PET-OMat-S (machine-learned potential) predicts that WMo2Ni in I4/mmm has a Voigt–Reuss–Hill shear modulus of 68.69 GPa, a VRH-averaged elastic modulus E of 188.0 GPa, an elastic constant C11 of 285.5 GPa, an elastic constant C12 of 198.8 GPa, an elastic constant C13 of 223.3 GPa and an elastic constant C33 of 289.1 GPa. BLYP predicts that CoCu2In2 in P3m1 (at 8 GPa) has a cell volume per atom of 16.4 Å³ per atom. HISS predicts that chalcopyrite cadmium germanium phosphide in I4̄2d (under biaxial strain of -3% in the (110) plane, other dimensions fixed) has a lowest zone-center optical phonon frequency (negative if imaginary) of 66.45 cm-1. r²SCAN predicts that ScHgZnAl in F4̄3m has a cell volume per atom of 18.1 Å³ per atom. evGW0@r2SCAN predicts that tellurium disulfide in P3̄m1 has a theoretical E_g^dir of 0.924 eV. HSEsol predicts that CaMgAu₂Ga in F222 has a mean density of states in a window of roughly ±0.4 eV centred on E_F of 0.373 states/eV per atom. SOGGA gives Fr₂Li₃I₄Br in C2/m an effective mass of electrons of 0.28 m_0. GFN1-xTB (tight binding) predicts that wurtzite gallium(III) arsenide has an energy relative to zinc blende of 4.25 meV atom⁻¹. PBEsol+DMFT gives Ti₂ZrSnS₈ in Cm a largest long-lived d-shell local moment in the paramagnetic state of 0.048 μB and a largest instantaneous d-shell magnetic moment of 1.421 μB. HISS predicts that MoIr₃ in P6₃/mmc (remark: without LO-TO splitting) has a highest-frequency Γ mode without LO–TO splitting of 220 cm-1. PET-OMAD-S (machine-learned potential) gives LiTiPdIn in F4̄3m a cell volume per atom of 15.6 Å³ per atom. r²SCAN gives Hf₂CuAg in Cmm2 a mass per unit volume of 12.17 g cm⁻³, an average nearest-neighbor distance of 2.790 Å, an average distance from Cu to its 9 nearest neighbors of 2.798 Å and an average distance from Ag to its 9 nearest neighbors of 2.825 Å. PBEsol gives MgAg₂SnSe₄ in P4̄2m (+1.5% strain applied along the [001] axis) a mean density of states in a window of roughly ±0.2 eV centred on E_F of 0.101 states/eV per atom, a strain energy per atom of 0.453 meV atom⁻¹ and a longitudinal stress in uniaxial tension (+) or compression (−) of 0.370 GPa. LDA (VWN) predicts that InLaPt₄ in F4̄3m has a mean density of states in a window of roughly ±0.2 eV centred on E_F of 0.474 states/eV per atom. r²SCAN predicts that BeZnSe₂ in I4̄2d (fixed BeCdSe₂ cell) has a theoretical E_g^dir of 2.412 eV. PBEsol gives In₄NPAs₂ in P3m1 a θ_D from the mean sound velocity of 243.4 K. LDA gives LaGeAl₃ in I4mm a mean density of states in a window of roughly ±0.2 eV centred on E_F of 0.337 states/eV per atom. MACE-MPA-0 (machine-learned potential) predicts that NaIn3P2Se2 in P-4m2 has a ΔE_f of -0.52 eV atom⁻¹. LDA (VWN) predicts that Mg₂Al₂Se₃Te₂ in P3̄m1 has a theoretical electronic band gap of 1.77 eV. rMS-RPBEl gives ZrCu₆Al in P4/mmm a cell volume per atom of 13.4 Å³ per atom. PBEsol gives BaNiZnF₆ in P312 a cell volume per atom of 15.1 Å³ per atom. MACE-MPA-0 (machine-learned potential) gives YZn₂GaAl in Imm2 a cell volume per atom of 18.5 Å³ per atom. HSE06 gives Mg₃STe₂ in P3̄m1 ((101̄0) in-plane biaxial strain of -1%) (remark: without LO-TO splitting) a highest-frequency Γ mode without LO–TO splitting of 312 cm-1. HSE06 gives PdAg₄Sn in C2/m a ΔE_f of -0.14 eV atom⁻¹.